Simulation summary

Calculations on CsIn(HPO4)2 (P21/c) with r²SCAN yield an avg. Bader charge (Cs) of 0.91 e, an avg. Bader charge (In) of 2.14 e, an avg. Bader charge (H) of 0.65 e, an avg. Bader charge (P) of 3.88 e and an avg. Bader charge (O) of -1.51 e.